Computed values

Crystal & System & Theory & Result \\
\hline
exchange reaction Ti(CH3)Cl3(g) + BCl3(g) → TiCl4(g) + BCl2CH3(g) & - & ωB97X-D3(BJ) & r_Ti–Cl (new bond in product 1) 2.16 Å; Ti-Cl Mayer BO (bond formed, product 1) 1.20; Hirshfeld partial charge on the Ti atom of the first product 0.42 e; length of the new boron–carbon bond in the second reaction product 1.56 Å; B–C Mayer bond order in the second product (new bond) 1.21; net charge on B in the second product from Hirshfeld population analysis 0.18 e \\
gas-phase ligand exchange Ti(N(CH3)2)4 + Al(CH3)2Cl → Ti(N(CH3)2)3Cl + Al(N(CH3)2)(CH3)2 & - & ωB97X-D3(BJ) & r_Ti–Cl (new bond in product 1) 2.28 Å; Ti-Cl Mayer BO (bond formed, product 1) 0.99; Hirshfeld partial charge on the Ti atom of the first product 0.45 e; length of the new aluminum–nitrogen bond in the second reaction product 1.78 Å; Al–N Mayer bond order in the second product (new bond) 1.14; net charge on Al in the second product from Hirshfeld population analysis 0.57 e \\
product complex of the gas-phase ligand exchange TiH(N(CH3)2)2Cl + SiH4 → TiH2(N(CH3)2)2 + SiH3Cl & singlet spin state & ωB97X-D3(BJ) & distance between the Ti and Cl atoms whose bond is broken in the reaction 4.38 Å; Mayer bond order (MBO) of the Ti–Cl bond cleaved during the reaction 0.04; distance between the Si and H atoms whose bond is broken in the reaction 1.73 Å; Mayer bond order (MBO) of the Si–H bond cleaved during the reaction 0.42; Ti-H internuclear distance for the bond formed in going from reactants to products 1.78 Å; Mayer bond order (MBO) of the Ti–H bond created during the reaction 0.50 \\
the gas-phase protolysis Ti(N(CH3)2)2Cl2 + HCl → Ti(N(CH3)2)Cl3 + HN(CH3)2 & - & ωB97X-D3(BJ) & r_Ti–Cl (new bond in product 1) 2.20 Å; Ti-Cl Mayer BO (bond formed, product 1) 1.08; Hirshfeld partial charge on the Ti atom of the first product 0.43 e; length of the new hydrogen–nitrogen bond in the second reaction product 1.01 Å; H–N Mayer bond order in the second product (new bond) 0.98 \\